Ag4CdFe2HfO8 [No. 12]
functional: DFT-HSE06
calculated electronic band gap: 2.55 eV

HfZn5 [No. 216], nonmagnetic calculation
functional: DFT-r2SCAN
formation energy per atom: 0.02 eV/atom

Ba2Si(BF4)2F6 [No. 146]
functional: DFT-r2SCAN
calculated direct band gap: 8.56 eV

Mg2SnF6 [No. 162]
functional: DFT-HSE06
calculated direct band gap: 5.64 eV

CoNb8Si2Te8 [No. 49]
functional: r²SCAN+rVV10
magnetic moment: 0.00 Bohr magnetons per atom

BaHg2(AsO4)2 [No. 2]
functional: DFT-r2SCAN
volume: 16.5 Å³/atom

IrWO5 [No. 52]
functional: r²SCAN+rVV10
crystal density: 9.75 g/cc
energy above the convex hull of competing phases: 161 meV per atom
atomization energy per atom: 5.91 eV/atom
density of states at the Fermi level: 0.32 per eV per atom

Sr3CoFeO5 [No. 8]
functional: r²SCAN+U
formation energy per atom: -2.39 eV/atom

Y4RuCd [F-43m]
functional: DFT-r2SCAN
magnetic moment: 0.00 Bohr magnetons per atom

MoAsO4 [No. 33], bands: r2scan, kelvin: 600
functional: r²SCAN+DMFT on the frontier bands at 600 K
z component of the instantaneous local moment in frontier-band DMFT: 0.98 μ_B

In3Ti2N5 [P-3]
functional: DFT-r2SCAN
formation energy per atom: -0.76 eV/atom

Hf3SiO8 [No. 121]
functional: DFT-r2SCAN
volume: 10.6 Å³/atom

K2NaSbCl6 [P21/c], (10-2) surface
functional: DFT-r2SCAN
surface energy σ: 0.23 J m-2

LaScC2 [No. 14]
functional: r²SCAN+rVV10
magnetic moment: 0.00 Bohr magnetons per atom

Mn2GaAl [No. 123]
functional: DFT-r2SCAN
modulus of rigidity: 75 GPa
Young's modulus of elasticity: 181 GPa

Y3BO3N2 [P-6m2]
functional: DFT-HSE06
calculated direct band gap: 3.98 eV

Ni3Pd2Cu3 [No. 99]
functional: DFT-r2SCAN
magnetic moment: 0.00 Bohr magnetons per atom

TaMn6Pd (122) surface [No. 38]
functional: DFT-r2SCAN
surface energy σ: 1.67 J m-2

Ni3Rh5 [No. 187], double counting: fixed, bands: r2scan, kelvin: 600
functional: r²SCAN+DMFT at 600 K with a fixed double counting
magnetic-ion contribution to the states at the poorer edge of the DMFT gap (0 if there is no gap or a wide band sets it): 0.00 %

TiTa4C4As [P63/mmc], (0001) surface
functional: DFT-r2SCAN
surface energy σ: 1.20 J m-2

YMgZnAlSe5 [No. 156]
functional: optB86b-vdW
crystal density: 4.51 g/cc

Ti2Se5 [No. 164]
functional: r²SCAN+rVV10
formation energy per atom: -1.08 eV/atom

MnVO3 [No. 2]
functional: r²SCAN+U
Js: 0.00 T

CaCu2O2 [No. 141]
functional: DFT-r2SCAN
crystal density: 5.07 g/cc
energy above the convex hull of competing phases: 71 meV per atom
atomization energy per atom: 4.65 eV/atom

ScAsS3 [Pnma], no spin
functional: r²SCAN+rVV10
crystal density: 3.23 g/cc
atomization energy per atom: 4.45 eV/atom

MnFe4N5 [No. 160]
functional: DFT-r2SCAN
formation energy per atom: -0.20 eV/atom

CuMgV2O6 [C2]
functional: r²SCAN+U
crystal density: 4.39 g/cc
energy above the convex hull of competing phases: 42 meV per atom

Y2CuHfO6 [No. 14]
functional: DFT-r2SCAN
volume: 12.1 Å³/atom

LiRuO3 [No. 148]
functional: DFT-HSE06
calculated electronic band gap: 2.47 eV

CuAsF5 [No. 15]
functional: r²SCAN+rVV10
maximum local moment m_max: 0.74 μ_B
Js: 0.00 T
lowest energy among non-FM spin configurations, referenced to FM: -32 meV per magnetic atom

NbCoB [No. 59]
functional: DFT-r2SCAN
magnetic moment: 0.00 Bohr magnetons per atom

SnVO3F [No. 4]
functional: r²SCAN+rVV10
remark: the magnetic order is undecided
magnetic moment: 0.33 Bohr magnetons per atom